First-principles data

HSE06@PBE run on potassium sodium fluoride (KNaF2) [R-3m] finished: calculated band gap = 8.35 eV
PBE+D3(BJ) run on TaMoS2Se2 [P3m1], -1.5% biaxial strain in the (0001) plane finished: volume = 18.8 Å³ per atom
SevenNet-0 (machine-learned potential) run on barium lead hafnium oxide (Ba2PbHf3O9) [P4/mmm] (remark: without LO-TO splitting) finished: highest zone-center phonon = 737 cm⁻¹
DFT (PBE) run on vanadium tin platinum sulfide (VSn2PtS8), free-standing 2D crystal, biaxially strained in plane by -1.6% finished: magnetic moment = 0.08 μB per atom